First-principles data

Compound; Symmetry; System; Method; Remark; Result
hexagonal Pd₂Ge; P-62m, No. 189; +2% biaxial strain in the (0001) plane; SevenNet-l3i5 (machine-learned potential); -; "energy relative to the unstrained structure 1.708 meV/atom; mean in-plane stress (negative in compression) 0.803 GPa"
h-boron nitride; P6₃/mmc, No. 194; +1.2% biaxial strain in the (0001) plane; rev-vdW-DF2; -; "energy relative to the unstrained structure 8.257 meV/atom; mean in-plane stress (negative in compression) 12.18 GPa"
B20 RuGe; -; +2% uniaxial strain along [111], other dimensions held; BEEF-vdW; -; "energy relative to the unstrained structure 5.219 meV/atom; uniaxial stress (tension positive) 5.791 GPa"
orthorhombic nickel germanide; Pnma, No. 62; -3% uniaxial strain along [010]; SevenNet-0 (machine-learned potential); -; "energy relative to the unstrained structure 1.464 meV/atom; uniaxial stress (tension positive) -1.073 GPa"
MgCaO2; R-3m; -0.8% biaxial strain in the (0001) plane; DFT (LDA); -; "energy relative to the unstrained structure 1.379 meV/atom; mean in-plane stress (negative in compression) -2.520 GPa"
ordered CaS₀.₅Se₀.₅; P4/mmm, No. 123; +1.5% biaxial strain in the (001) plane, other dimensions held; DFT-PBEsol; -; "energy relative to the unstrained structure 4.623 meV/atom; mean in-plane stress (negative in compression) 2.020 GPa"
CdB₂PbO₆; R-3, No. 148; -1.2% biaxial strain in the (10-10) plane; PET-OMat-S (machine-learned potential); -; "energy relative to the unstrained structure 1.885 meV/atom; mean in-plane stress (negative in compression) -2.132 GPa"
Cd3Zn3S2Se4; P3m1; -1.6% uniaxial strain along [1-100]; r2SCAN+D3(BJ)-ATM; -; "energy relative to the unstrained structure 1.102 meV/atom; uniaxial stress (tension positive) -0.899 GPa"
Mg₂Zn₃SSe₄; R3m, No. 160; +1.6% biaxial strain in the (10-10) plane; PET-OMat-S (machine-learned potential); -; "energy relative to the unstrained structure 3.556 meV/atom; mean in-plane stress (negative in compression) 1.454 GPa"
Ga₅P₂As₂Sb; R3m, No. 160; +1% biaxial strain in the (10-10) plane, other dimensions held; DFT-PBEsol; -; "energy relative to the unstrained structure 2.194 meV/atom; mean in-plane stress (negative in compression) 1.560 GPa"
WPdPt; Cmcm, No. 63; +1.2% biaxial strain in the (100) plane; PET-MAD-S 1.6 (machine-learned potential); -; "energy relative to the unstrained structure 6.976 meV/atom; mean in-plane stress (negative in compression) 5.964 GPa"
AlN; F-43m; -3% uniaxial strain along [110], other dimensions held; MEAM (force field); -; "energy relative to the unstrained structure 11.00 meV/atom; uniaxial stress (tension positive) -11.74 GPa"
Ta₂WO₈; Cm, No. 8; +2.25% biaxial strain in the (001) plane; SevenNet-0 (machine-learned potential); doubtful; "energy relative to the unstrained structure 23.27 meV/atom; mean in-plane stress (negative in compression) 11.09 GPa"
Sr₂MgAlIn₂; Cm, No. 8; +0.75% uniaxial strain along [010]; PET-OMAD-S (machine-learned potential); -; "energy relative to the unstrained structure 0.016 meV/atom; uniaxial stress (tension positive) 0.339 GPa"
GaAlAsSb; R3m, No. 160; +1.5% shear strain between [11-20] and [0001]; DFT-r2SCAN; -; "energy relative to the unstrained structure 0.614 meV/atom; shear stress component 0.505 GPa"
Cu₂HgGeS₂Te₂; C2, No. 5; -1% biaxial strain in the (010) plane; DFT-PBEsol; -; "energy relative to the unstrained structure 0.992 meV/atom; mean in-plane stress (negative in compression) -0.694 GPa"